Simulation summary

With TM, we obtain for La₃Sb₂Se (P-3m1, trigonal) a mean atomic volume of 32.0 A^3/atom. With DFT-LDA, we obtain for TaRuNiCu intermetallic (Pmmm, orthorhombic) (-2.4% biaxial strain in the (001) plane) a mean density of states in a window of roughly ±0.2 eV centred on EF of 0.167 states/eV per atom, an average band velocity magnitude at EF of 4.521 10⁵ m/s, an elastic strain energy of 22.89 meV/atom and a half-trace of the in-plane stress tensor (compression negative) of -12.47 GPa.